Simulation summary

We ran DFT (PBE) on a (110)-oriented surface of CsCl-type OsZr (t_film = 13.9 Å) and found that its density of states within about 0.2 eV of the Fermi level is 0.609 states/eV per atom.
We ran DFT (r2SCAN) on a (0001)-oriented surface of η-Ni3Ti (t_film = 18.5 Å) (remark: doubtful) and found that its density of states within about 0.2 eV of the Fermi level is 0.265 states/eV per atom.